DFT results

Task: estimate the DD-r2SCAN result for substitutional gallium neighboring a nickel interstitial in diamond cubic elemental silicon in Fd$\bar{3}$m (in its lowest form at each charge).
Answer: relaxation volume (charge state -1, electron reservoir at the VBM) 6.2 Å³, relaxation volume ΔV$_{rel}$ of the -1 charge state, Fermi energy at the conduction band edge 9.0 Å³, linear strain dependence of the formation energy under in-plane biaxial tension on (001), defect charge -1, Fermi level pinned at the valence band edge -49 meV/%, minimum ∂E$_{form}$/∂ε over orientations, uniaxial tension along [110] with lateral relaxation, charge state -1, Fermi level at E$_v$ -29 meV/% and max. dE_f/dε over orientations (uniaxial stress ∥ [110], tensile ε > 0, q = -1, E$_F$ = E$_{VBM}$) -17 meV/%

Q: What does LAK with a full core hole on r2SCAN geometries give for an O atom (neighbours Ga at 1.84 Å (which has 4 O), Ga at 1.87 Å (4 O), Zn at 2.00 Å (4 O), In at 2.34 Å (5 O)) in amorphous In-Ga-Zn oxide (In:Ga:Zn = 1:4:1) (defect-free, quenched sample 5, 1 eV broadening, energy scale calibrated to ZnO's measured peak) (remark: such values missed their lab check; a learned potential made the glass)?
A: The rising-edge energy at 0.25 Mb in the O K-edge absorption spectrum is 532.94 eV, the intensity-weighted mean energy of the O K-edge absorption (528–548 eV) is 538.90 eV, the O K-edge NEXAFS peak position (1st of 3) is 534.1 eV, the energy of the 2nd of 3 maxima in the oxygen K-edge X-ray absorption spectrum is 536.1 eV and the energy of the 3rd of 3 peaks in the O K-edge XAS spectrum is 537.8 eV.